First-principles data

Crystal  System  Theory  Remark  Energy to remove a neutral F atom to infinity without relaxation [eV]
amorphous HfO₂ surface with 6.7 nm⁻² OH, modified by OH→F replacement at 3.3 nm⁻²  recoil ejection of F from the surface, outward normal impulse on the fluorine atom, bound to the surface via 2 hafnium neighbors and recessed 1.93 Å from the highest atom, 1.19 nm² simulation cell at 0 K  RPBE on r²SCAN geometries  not checked against measurements; a learned potential made the glass  7.05